Calculated properties

formula & symmetry & method & heat of formation [eV/atom] \\
\hline
tetragonal Hf₂ZrGeO₈ & No. 111 & PBE & -3.05 \\
trigonal ordered Hg₀.₅Zn₀.₅Se & No. 156 & r2SCAN & -0.51 \\